1. gas-phase reaction AlMe2(O2CH) → AlMe2 + O2CH: a collision-limit estimate on ωB97M-V//PBE0-D3(BJ) (remark: not checked against measurements) upper bound on log10(k∞/s⁻¹) at 200 °C -46.1, upper bound on log10(k∞/s⁻¹) at 300 °C -34.6, upper bound on log10(k∞/s⁻¹) at 400 °C -26.6
2. gas-phase reaction Zr(GeH3)Cl3 → ZrCl3 + GeH3: a collision-limit estimate on ωB97M(2)//PBE0-D3(BJ) (remark: not checked against measurements) upper bound on log10(k∞/s⁻¹) at 200 °C -7.0, upper bound on log10(k∞/s⁻¹) at 300 °C -2.6, upper bound on log10(k∞/s⁻¹) at 400 °C 0.4
3. gas-phase reaction InH2(NMe2) → InH2 + NMe2: a collision-limit estimate on CCSD(T)//PBE0-D3(BJ) (remark: not checked against measurements) upper bound on log10(k∞/s⁻¹) at 200 °C -11.4, upper bound on log10(k∞/s⁻¹) at 300 °C -6.2, upper bound on log10(k∞/s⁻¹) at 400 °C -2.6
4. gas-phase reaction NbF4(SH) → NbF4 + SH: a collision-limit estimate on r2SCAN-D4//PBE0-D3(BJ) (remark: not checked against measurements) upper bound on log10(k∞/s⁻¹) at 200 °C -13.8, upper bound on log10(k∞/s⁻¹) at 300 °C -8.3, upper bound on log10(k∞/s⁻¹) at 400 °C -4.4
5. gas-phase reaction BH2(OSiMe3) → BH2 + OSiMe3: a collision-limit estimate on ωB97M(2)//PBE0-D3(BJ) (remark: not checked against measurements) upper bound on log10(k∞/s⁻¹) at 200 °C -52.1, upper bound on log10(k∞/s⁻¹) at 300 °C -39.7, upper bound on log10(k∞/s⁻¹) at 400 °C -31.0
6. the gas-phase reaction Fe(chd)(CO)3 → Fe(chd)(CO)2 + CO, chd: 1,3-cyclohexadiene: a collision-limit estimate on r2SCAN-D4//PBE0-D3(BJ) (remark: not checked against measurements; a ground state's spin is unsure) upper bound on log10(k∞/s⁻¹) at 200 °C -5.2, upper bound on log10(k∞/s⁻¹) at 300 °C -1.1, upper bound on log10(k∞/s⁻¹) at 400 °C 1.8
7. gas-phase reaction HfCl3(NH2) → HfCl2(NH2) + Cl: a collision-limit estimate on CCSD(T)//PBE0-D3(BJ) (remark: not checked against measurements) upper bound on log10(k∞/s⁻¹) at 200 °C -39.3, upper bound on log10(k∞/s⁻¹) at 300 °C -29.6, upper bound on log10(k∞/s⁻¹) at 400 °C -22.8
8. the gas-phase reaction SiH3(NHtBu) → SiH3 + NHtBu: a collision-limit estimate on PBE0-D3(BJ) (remark: not checked against measurements) upper bound on log10(k∞/s⁻¹) at 200 °C -23.5, upper bound on log10(k∞/s⁻¹) at 300 °C -16.1, upper bound on log10(k∞/s⁻¹) at 400 °C -10.9